Simulation summary

| formula | space group | system | functional | volume [A^3/atom] |
|---|---|---|---|---|
| rhombohedral ordered Mg0.75Zn0.25O | R-3m, No. 166 | biaxial ε∥ = -1%, (0001) plane | SevenNet-0+D3(BJ) (machine-learned potential) | 9 |
| monoclinic HfPdTe2S2 | P2/m, No. 10 | - | r²SCAN | 24 |